Computed values

Formula  Space group  Method  Result
Li3IrAs6  R-3c  r2SCAN+D4  magnetic moment per atom 0.00 μB per atom
Mg2 P2 Se6  R-3, rhombohedral  HSE06 hybrid DFT  computed direct band gap 2.92 eV